* K2ZrCu2S4 (space group C2/m): PET-OMat-S (machine-learned potential) volume 21.0 Å³/atom
* B2CO (space group I-42d): SevenNet-0 (machine-learned potential) volume 6.4 Å³/atom